First-principles data

| Formula | Symmetry | Functional | Result |
|---|---|---|---|
| Sc-Au-Sn compound Sc2AuSn | P2_1/m | r2SCAN | elastic stiffness constant C46 -4.7 GPa |
| orthorhombic BiSbSe3 | - | r²SCAN+rVV10 | elastic stiffness constant C44 26.9 GPa; elastic stiffness constant C55 19.5 GPa; elastic stiffness constant C66 5.7 GPa |
| yttrium nickel germanide (Y3Ni2Ge3) | Cmcm | r2SCAN | elastic stiffness constant C11 209 GPa; elastic stiffness constant C12 63.4 GPa; elastic stiffness constant C13 63.5 GPa; elastic stiffness constant C22 170 GPa; elastic stiffness constant C23 49.9 GPa; elastic stiffness constant C33 191 GPa |
| MnAu2(CN)8·8H2O | P-1 | r²SCAN+rVV10 | elastic stiffness constant C45 -2.2 GPa; elastic stiffness constant C46 -0.1 GPa; elastic stiffness constant C56 0.0 GPa |
| Ti4N5 | I4/m | r2SCAN | elastic stiffness constant C16 -8.1 GPa |
| strontium copper germanide (Sr2CuGe) | P2_1/m | r2SCAN | elastic stiffness constant C11 39.1 GPa; elastic stiffness constant C12 18.1 GPa; elastic stiffness constant C13 16.4 GPa; elastic stiffness constant C22 95.5 GPa; elastic stiffness constant C23 17.9 GPa; elastic stiffness constant C33 55.9 GPa |
| cesium thallium platinum oxide (Cs2Tl2PtO6) | C2/m | r2SCAN | elastic stiffness constant C44 13.3 GPa; elastic stiffness constant C55 17.1 GPa; elastic stiffness constant C66 37.5 GPa; elastic stiffness constant C15 -4.2 GPa; elastic stiffness constant C25 -0.5 GPa; elastic stiffness constant C35 -4.8 GPa |
| barium copper nickel fluoride (Ba2Cu2NiF12) | P-1 | r²SCAN+U | elastic stiffness constant C24 -6.8 GPa; elastic stiffness constant C25 2.9 GPa; elastic stiffness constant C26 -2.9 GPa; elastic stiffness constant C34 -6.4 GPa; elastic stiffness constant C35 -2.9 GPa; elastic stiffness constant C36 -4.7 GPa |
| samarium palladium sulfide (SmPd3S4) | Pm-3n | r2SCAN | elastic stiffness constant C11 166 GPa; elastic stiffness constant C12 88.6 GPa; elastic stiffness constant C44 28.6 GPa |
| Sc2Ge3 | Immm | r2SCAN | elastic stiffness constant C44 41.4 GPa; elastic stiffness constant C55 70.9 GPa; elastic stiffness constant C66 40.7 GPa |
| barium molybdenum nitride (Ba3MoN4) | Pbca | r2SCAN | elastic stiffness constant C11 90.1 GPa; elastic stiffness constant C12 22.4 GPa; elastic stiffness constant C13 40.5 GPa; elastic stiffness constant C22 68.2 GPa; elastic stiffness constant C23 36.3 GPa; elastic stiffness constant C33 105 GPa |
| delta-Ho2S3 | - | r2SCAN | elastic stiffness constant C46 0.0 GPa |
| terbium sulfide (TbS2) | P2_1/c | r2SCAN | elastic stiffness constant C44 65.6 GPa; elastic stiffness constant C55 39.8 GPa; elastic stiffness constant C66 43.3 GPa; elastic stiffness constant C15 -0.1 GPa; elastic stiffness constant C25 3.8 GPa; elastic stiffness constant C35 8.0 GPa |
| titanium vanadium molybdenum oxide (TiVMo2O6) | R3 | r²SCAN+U | elastic stiffness constant C11 285 GPa; elastic stiffness constant C12 149 GPa; elastic stiffness constant C13 155 GPa; elastic stiffness constant C33 261 GPa; elastic stiffness constant C44 101 GPa; elastic stiffness constant C14 -13.5 GPa |
| YPTeSe3 | P-1 | r²SCAN+rVV10 | elastic stiffness constant C44 5.7 GPa; elastic stiffness constant C55 15.4 GPa; elastic stiffness constant C66 8.5 GPa; elastic stiffness constant C14 0.8 GPa; elastic stiffness constant C15 -6.7 GPa; elastic stiffness constant C16 -5.3 GPa |
| yttrium indium titanium sulfide (Y3In3TiS8) | R-3m | r²SCAN+rVV10 | elastic stiffness constant C11 94.4 GPa; elastic stiffness constant C12 21.9 GPa; elastic stiffness constant C13 18.3 GPa; elastic stiffness constant C33 66.6 GPa; elastic stiffness constant C44 24.3 GPa; elastic stiffness constant C14 -8.0 GPa |